1. CaIr2In7 (space group I4/mmm): MACE-MPA-0 (machine-learned potential) bulk modulus 57 GPa
2. ScGa2F9 (space group P-3m1): GGA-PBEsol (remark: doubtful: two programs disagree under PBEsol) bulk modulus 111 GPa
3. CaAuZn3 (space group Cmcm): SevenNet-0 (machine-learned potential) bulk modulus 59 GPa
4. CoAg (space group P-3m1): MACE-MPA-0 (machine-learned potential) bulk modulus 123 GPa
5. LaV6Sn6 (space group P6/mmm): r²SCAN bulk modulus 125 GPa
6. Na4AgI5 (space group R-3m): GGA-PBEsol bulk modulus 21 GPa
7. PbCd2Se3 (space group C2/c): MACE-MPA-0 (machine-learned potential) bulk modulus 47 GPa
8. AuSbTe (space group C2/c): PET-OMAD-S (machine-learned potential) (remark: doubtful: it relaxed to a cell whose proportions differ from the given one's by over 8%) bulk modulus 38 GPa
9. Ba3Se2Po (space group P-3m1): GGA-PBEsol bulk modulus 36 GPa
10. Ba2SrZn3O6 (space group C2): rigid-ion Morse (force field) bulk modulus 77 GPa
11. ScInAl2N4 (space group R-3m): PET-MAD-S 1.6 (machine-learned potential) bulk modulus 224 GPa
12. SrCaLa2Ag2Te6 (space group Pm): PET-OMat-S+D3(BJ) (machine-learned potential) bulk modulus 39 GPa
13. Ni3Ag5 (space group Cmmm): GGA-PBEsol bulk modulus 146 GPa
14. RbKH2I4 (space group I422): AM05 bulk modulus 7 GPa
15. Fe5CoPd4 (space group Pmmm): PET-OMat-S (machine-learned potential) bulk modulus 97 GPa
16. Be2Zn4TeSe5 (space group Cm): r²SCAN bulk modulus 65 GPa